Calculated properties

transition-state theory on r²SCAN+rVV10 gives the reaction O-H* + SiH3(NSi2H6) → O-SiH3* + disilazane on amorphous SiO2 with 4.1 OH per nm² (1.45 nm² cell, gas at 10 Pa) (remark: this method missed its lab check on sticking probabilities; one patch of a glass that a learned potential made; the slab has a lower form) a log10 of the net rate per site in s⁻¹ at 150 °C, ignoring competing reactions of -1.3, a log10 of the net rate per site in s⁻¹ at 250 °C, ignoring competing reactions of -1.5, a log10 of the net rate per site in s⁻¹ at 350 °C, ignoring competing reactions of -1.6 and a log10 of the net rate per site in s⁻¹ at 450 °C, ignoring competing reactions of -1.7.